Calculated properties

Compound & Symmetry & System & Method & Remark & Result & expt. \\
\hline
ZnCd$_{2}$In$_{3}$P$_{3}$Se$_{3}$ & Cm, #8 & - & DFT (PBEsol) & doubtful & average high-frequency dielectric constant 10.80; directionally averaged long-wavelength refractive index 3.286 & - \\
Ca3Pd2Ag7 & C2/m & neutral H interstitial, 36-atom cell, from the pure elements & DFT (r2SCAN) & - & ΔE$_{f}$ -0.08 eV & - \\
Bi2O3 & Pbcn & - & DFT (PBEsol) & - & formation energy from the elements -1.23 eV atom⁻¹ & Bi2O3 (monoclinic, P21/c): formation enthalpy -574 kJ/mol (298 K) \\
Hg$_{5}$ZnS$_{6}$ & P3m1, #156 & neutral S-site vacancy (site 6 of 6), 36-atom cell, from the pure elements & r²SCAN+D3(BJ)-ATM & - & ΔE$_{f}$ 1.33 eV & - \\